{"compound": "Ba2CuAgSb2", "space_group": "P-3m1", "system": "m/n superlattice, m = 2, n = 2", "method": "PET-OMat-S (machine-learned potential)", "Hill shear modulus [GPa]": 25.40, "E_VRH [GPa]": 63.04, "Voigt-Reuss-Hill Poisson ratio ν_VRH": 0.241, "polycrystalline P-wave velocity [km/s]": 3.484, "shear sound speed (polycrystalline) [km/s]": 2.035, "Debye characteristic temperature from elastic data [K]": 213.6}
{"compound": "HgInGaS4", "space_group": "P2", "system": "m/n superlattice, m = 2, n = 2", "method": "PBEsol", "average electron effective mass [m_e]": 0.17}
{"compound": "Y2Co3Ru3Ni4", "space_group": "P6/mmm", "system": "2 + 2 superlattice", "method": "PBEsol", "density [g/cc]": 8.744, "mean nearest-neighbour (NN) spacing [Å]": 2.501, "cell length a [Å]": 4.937, "lattice parameter c [Å]": 16.06, "mean Ru–neighbor distance (8 nearest neighbors) [Å]": 2.498, "mean Co–neighbor distance (8 nearest neighbors) [Å]": 2.433}
{"compound": "WFe3", "space_group": "Cmcm", "method": "r2SCAN", "formation enthalpy [eV/atom]": 0.15}
{"compound": "ZrScCu2Si2", "space_group": "P21/m", "system": "m/n superlattice, m = 1, n = 1", "method": "r2SCAN", "cell volume per atom [Å³/atom]": 15.5}
{"compound": "Au2ZnGeTe4", "space_group": "I-4", "method": "B3LYP", "remark": "doubtful: the k-points may have missed a band edge, or a crossing of bands", "calculated bandgap [eV]": 0.49}
{"compound": "AuCuAgS2", "space_group": "P4/mmm", "system": "1 + 1 superlattice", "method": "PBEsol", "formation enthalpy [eV/atom]": 0.00}
{"compound": "stannic sulfide", "space_group": "I-42d", "method": "r2SCAN", "cell volume per atom [Å³/atom]": 28.8}
{"compound": "ZrMoSe4", "space_group": "Cm", "method": "GFN1-xTB (tight binding)", "N(E) within ~0.4 eV of EF [states/eV per atom]": 0.759}
{"compound": "YZn2AlGa", "space_group": "P4/nmm", "system": "m/n superlattice, m = 1, n = 1", "method": "r2SCAN", "density [g/cc]": 5.838, "mean nearest-neighbour (NN) spacing [Å]": 2.594, "cell length a [Å]": 4.082, "lattice parameter c [Å]": 10.80, "mean Ga–neighbor distance (4 nearest neighbors) [Å]": 2.488, "mean Al–neighbor distance (4 nearest neighbors) [Å]": 2.551}
{"compound": "MgPt2In", "space_group": "P4/mmm", "method": "r2SCAN", "density [g/cc]": 13.30, "mean nearest-neighbour (NN) spacing [Å]": 2.816, "cell length a [Å]": 4.189, "lattice parameter c [Å]": 3.766, "mean Pt–neighbor distance (8 nearest neighbors) [Å]": 2.816}
{"compound": "Hf2Ti2In", "space_group": "Pmmm", "system": "m/n superlattice, m = 1, n = 1", "method": "PET-OMat-S (machine-learned potential)", "cell volume per atom [Å³/atom]": 20.3}
{"compound": "IrGe", "space_group": "Pnma", "method": "vdW-DF-C09", "N(E) within ~0.4 eV of EF [states/eV per atom]": 0.513}
{"compound": "In2GaAlSb2As2", "space_group": "Cm", "system": "m/n superlattice, m = 2, n = 2", "method": "r2SCAN", "formation enthalpy [eV/atom]": -0.32}
{"compound": "Pd4TeS", "space_group": "P-3m1", "system": "m/n superlattice, m = 2, n = 2", "method": "r²SCAN+rVV10", "N(E) within ~0.4 eV of EF [states/eV per atom]": 0.505}
{"compound": "CuAl5", "space_group": "P4/mmm", "method": "LDA", "cell volume per atom [Å³/atom]": 14.8}
{"compound": "TlSb2", "space_group": "P6/mmm", "method": "LDA", "formation enthalpy [eV/atom]": 0.07}
{"compound": "HfZrB4", "space_group": "P6/mmm", "system": "m/n superlattice, m = 1, n = 1", "method": "HSE06", "formation enthalpy [eV/atom]": -1.10}
{"compound": "SnCdTe2", "space_group": "P63mc", "method": "LDA", "calculated bandgap [eV]": 0.00}
{"compound": "Co4LiGaGe2", "space_group": "P4/nmm", "system": "2 + 2 superlattice", "method": "PBEsol", "N(E) within ~0.4 eV of EF [states/eV per atom]": 0.571, "near-EF spin polarization [%]": 4.93, "maximum local spin moment [Bohr magnetons]": 0.375}
{"compound": "HfTiC", "space_group": "R-3m", "system": "m/n superlattice, m = 2, n = 2", "method": "r2SCAN", "density [g/cc]": 8.814, "mean nearest-neighbour (NN) spacing [Å]": 2.168, "cell length a [Å]": 6.346, "lattice parameter c [Å]": 30.90, "mean Ti–neighbor distance (3 nearest neighbors) [Å]": 2.126, "mean Hf–neighbor distance (3 nearest neighbors) [Å]": 2.244}
{"compound": "Ni3Li", "space_group": "Pm-3m", "method": "LDA", "calculated bandgap [eV]": 0.00}
{"compound": "Hf2TaNbSi2", "space_group": "Pma2", "system": "1 + 1 superlattice", "method": "HSE06", "calculated bandgap [eV]": 0.00}
{"compound": "NaLiTa2O6", "space_group": "R3", "system": "m/n superlattice, m = 2, n = 2", "method": "SCAN", "average electron effective mass [m_e]": 0.94}
{"compound": "MnCo2", "space_group": "Fd-3m", "method": "PBEsol+DMFT", "largest persistent d-electron local moment in the paramagnet [Bohr magnetons]": 3.710, "highest instantaneous on-site magnetic moment of the d electrons [Bohr magnetons]": 3.839}
{"compound": "Sc2HfTl", "space_group": "P4/mmm", "method": "r2SCAN", "density [g/cc]": 8.510, "mean nearest-neighbour (NN) spacing [Å]": 3.130, "cell length a [Å]": 3.327, "lattice parameter c [Å]": 8.333, "mean Tl–neighbor distance (12 nearest neighbors) [Å]": 3.187}
{"compound": "TiGaRuIr", "space_group": "F-43m", "system": "m/n superlattice, m = 1, n = 1", "method": "r2SCAN", "density [g/cc]": 12.19, "mean nearest-neighbour (NN) spacing [Å]": 2.630, "cell length a [Å]": 6.073, "mean Ga–neighbor distance (8 nearest neighbors) [Å]": 2.630, "mean Ti–neighbor distance (8 nearest neighbors) [Å]": 2.630}
{"compound": "Ta2AsP", "space_group": "Pmm2", "system": "2 + 2 superlattice", "method": "r2SCAN", "formation enthalpy [eV/atom]": -0.81}
{"compound": "CdHgP4", "space_group": "F222", "method": "PET-OMAD-S (machine-learned potential)", "Debye characteristic temperature from elastic data [K]": 247.9}
{"compound": "Cd2HfAlPd4", "space_group": "P4/nmm", "system": "m/n superlattice, m = 2, n = 2", "method": "r2SCAN", "density [g/cc]": 10.80, "mean nearest-neighbour (NN) spacing [Å]": 2.749, "cell length a [Å]": 4.484, "lattice parameter c [Å]": 13.09, "mean Hf–neighbor distance (8 nearest neighbors) [Å]": 2.825, "mean Al–neighbor distance (8 nearest neighbors) [Å]": 2.729}
{"compound": "Lu2H2ClI3", "space_group": "P3m1", "method": "optB88-vdW", "harmonic mean of the directional hole effective masses [m_e]": 1.089}
{"compound": "TaNbS4", "space_group": "P-3m1", "system": "1 + 1 superlattice", "method": "r²SCAN+D3(BJ)", "N(E) within ~0.4 eV of EF [states/eV per atom]": 0.489}